First-principles data

## Sc3B4Cl (space group P-6m2), compare: mixture
BEEF-vdW against the same mixture relaxed again results
ΔE vs. competing-phase mixture (BEEF-vdW): 35 meV/atom

## NdFeSi (space group P4/nmm), compare: mixture
BEEF-vdW against the same mixture relaxed again results
ΔE vs. competing-phase mixture (BEEF-vdW): -20 meV/atom

## CaS10Sc8Si (space group #1), compare: mixture
BEEF-vdW against the same mixture relaxed again results
ΔE vs. competing-phase mixture (BEEF-vdW): 38 meV/atom

## Be4CuPd (space group #216), compare: mixture
BEEF-vdW against the same mixture relaxed again results
ΔE vs. competing-phase mixture (BEEF-vdW): -9 meV/atom